{"formula": "Rh8Zn5B4", "sg": "No. 65", "case": "r²SCAN meta-GGA geometry, axes labelled b, a, c from longest to shortest", "xc": "LAK + Boltzmann transport with a constant relaxation time", "remark": "the same calculation in r2SCAN missed its lab check on Hall coefficients for a constant mean free path; so anisotropic that a polycrystal's value can lie far from the mean", "ordinary low-field Hall coefficient R_H for B ∥ a at 295 K (negative for electrons) [×10⁻¹⁰ m³/C]": 3.78, "low-field ordinary Hall constant at 295 K for a field applied along the b direction (positive if hole-like) [×10⁻¹⁰ m³/C]": 1.23, "low-field ordinary R_H (295 K, H ∥ c) [×10⁻¹⁰ m³/C]": -0.201, "orientationally averaged weak-field ordinary Hall coefficient at 295 K [×10⁻¹⁰ m³/C]": 1.60}
{"formula": "reaction MoCp(CO)* → Mo(Cp)* + CO* on Mo(110)", "xc": "harmonic transition-state theory on r2SCAN+rVV10//rev-vdW-DF2", "remark": "the same calculation in rev-vdW-DF2 missed its lab check on barriers; close to its periodic image, so may depend on the cell's size", "log10(k_f/s⁻¹) at 200 °C": 0.8, "log10(k_f/s⁻¹) at 300 °C": 3.2, "log10(k_f/s⁻¹) at 400 °C": 4.9}